First-principles data

At the rev-vdW-DF2//r²SCAN+rVV10 level, the reaction O-H* + SiHMe(OEt)2 → O-SiHMe(OEt)* + EtOH (first ligand exchange) on α-cristobalite SiO₂(101) with a single-silanol density of 4.9 nm⁻² (A_cell = 1.63 nm²) (remark: r2SCAN+rVV10 missed its lab check on barriers) shows an activation energy from the adsorbed state of 1.08 eV, a ΔETS (vs. separated reactants) of 0.09 eV, a backward activation energy from the adsorbed product complex of 1.06 eV and an effective activation barrier E_eff (maximum height of any state above any preceding state, desorption included) of 1.08 eV.
At the r²SCAN+rVV10 level, the reaction SiH3CH3(g) → SiH3* + CH3* (dissociative adsorption; SiH3 goes to the Ge rest atom and CH3 to the Ge adatom) at an adatom and the nearest rest atom (bare Ge and bare Ge) on clean Ge(111)-(2×2) with adatoms (in-plane supercell area 1.66 nm²) (remark: this method missed its lab check on barriers) shows an activation energy from the adsorbed state of 1.61 eV, an energy of the transition state above the separated reactants of 1.28 eV, a reverse activation energy of 2.15 eV and an overall energy barrier (largest rise from any state to a later one) of 1.61 eV.